Computed values

L10 PdAu
functional: r2SCAN+rVV10
mixing energy relative to Au and Pd in the Fm-3m structure: -97.29 meV atom⁻¹